First-principles data

We ran r2SCAN+rVV10 on Na2HfCl6 (R-3) and found that its shear modulus of elasticity is 9 GPa and its tensile modulus is 22 GPa.

When Zr6Zn23Si (Fm-3m) is calculated with r2SCAN meta-GGA, the shear modulus of elasticity is 67 GPa and the tensile modulus is 168 GPa.

When LuRh3B (Pm-3m) is calculated with r2SCAN+rVV10, the shear modulus of elasticity is 104 GPa and the tensile modulus is 268 GPa.

When NaVO2F2 (P21) is calculated with r2SCAN+rVV10, the shear modulus of elasticity is 23 GPa and the tensile modulus is 61 GPa.

When NiZnGa4 (I4/mcm) is calculated with r2SCAN meta-GGA, the shear modulus of elasticity is 39 GPa and the tensile modulus is 104 GPa.

We ran r2SCAN meta-GGA on Zn2Ga2O5 (R3m) and found that its shear modulus of elasticity is 53 GPa and its tensile modulus is 145 GPa.

When VSi15N32 (R-3) is calculated with r2SCAN meta-GGA, the shear modulus of elasticity is 341 GPa and the tensile modulus is 769 GPa.

When YAsTe (Pnma) is calculated with r2SCAN+rVV10, the shear modulus of elasticity is 48 GPa and the tensile modulus is 118 GPa.

When Ti4SiN3 (P6_3/mmc) is calculated with r2SCAN meta-GGA, the shear modulus of elasticity is 149 GPa and the tensile modulus is 368 GPa.

We ran r2SCAN meta-GGA on PrTh (R-3m) and found that its shear modulus of elasticity is 19 GPa and its tensile modulus is 50 GPa.

When Ca2SnBr6 (R-3m) is calculated with r2SCAN+rVV10, the shear modulus of elasticity is 8 GPa and the tensile modulus is 21 GPa.

When Lu3Co2Cd (P4/mmm) is calculated with r2SCAN meta-GGA, the shear modulus of elasticity is 50 GPa and the tensile modulus is 124 GPa.

We ran r2SCAN meta-GGA on Zr7Se (Fm-3m) and found that its shear modulus of elasticity is 32 GPa and its tensile modulus is 87 GPa.

When ordered Ta0.5Nb0.5S2 (Pm) is calculated with r2SCAN+D4, the shear modulus of elasticity is 30 GPa and the tensile modulus is 74 GPa.

When double perovskite NiMnIn2O6 is calculated with r2SCAN+U, the shear modulus of elasticity is 87 GPa and the tensile modulus is 227 GPa.

When fluorite-type PtSn2 is calculated with DFT-LDA, the shear modulus of elasticity is 29 GPa and the tensile modulus is 80 GPa.

We ran r2SCAN+rVV10 on ErNiIn (P-62m) and found that its shear modulus of elasticity is 36 GPa and its tensile modulus is 96 GPa.

We ran r2SCAN meta-GGA on Ti3MoIr (I4mm) and found that its shear modulus of elasticity is 40 GPa and its tensile modulus is 112 GPa.

We ran r2SCAN meta-GGA on Dy4RuTe (Pnma) and found that its shear modulus of elasticity is 32 GPa and its tensile modulus is 81 GPa.

We ran r2SCAN meta-GGA on Ni7Cu2 (P-3m1) and found that its shear modulus of elasticity is 94 GPa and its tensile modulus is 244 GPa.

When RbHgAs (P6_3/mmc) is calculated with r2SCAN+rVV10, the shear modulus of elasticity is 19 GPa and the tensile modulus is 47 GPa.

When ordered GdI0.5Cl2.5 (Pm) is calculated with r2SCAN meta-GGA, the shear modulus of elasticity is 11 GPa and the tensile modulus is 26 GPa.

We ran r2SCAN meta-GGA on Rh2ZnGa (P4/mmm) and found that its shear modulus of elasticity is 95 GPa and its tensile modulus is 246 GPa.

We ran r2SCAN meta-GGA on CaZn2F6 (Pnma) and found that its shear modulus of elasticity is 35 GPa and its tensile modulus is 93 GPa.

We ran r2SCAN meta-GGA on K2MgF4 (I4/mmm) and found that its shear modulus of elasticity is 28 GPa and its tensile modulus is 72 GPa.

When Zr2Co2In (P4/mbm) is calculated with r2SCAN meta-GGA, the shear modulus of elasticity is 62 GPa and the tensile modulus is 159 GPa.

We ran r2SCAN meta-GGA on Mg17Zn9RuO27 (R3m) and found that its shear modulus of elasticity is 101 GPa and its tensile modulus is 254 GPa.

When LiNi3AlO5 (C2/m) is calculated with r2SCAN+U, the shear modulus of elasticity is 115 GPa and the tensile modulus is 288 GPa.

When GdFeO3-type YVO3 is calculated with r2SCAN meta-GGA, the shear modulus of elasticity is 92 GPa and the tensile modulus is 239 GPa.

We ran r2SCAN+rVV10 on AgAl2AsSe2 (I-4m2) and found that its shear modulus of elasticity is 22 GPa and its tensile modulus is 60 GPa.

We ran r2SCAN meta-GGA on In2SnS4 (C2/m) and found that its shear modulus of elasticity is 24 GPa and its tensile modulus is 63 GPa.

When GaTi8N4 (I4/m) is calculated with DFT-LDA, the shear modulus of elasticity is 77 GPa and the tensile modulus is 203 GPa.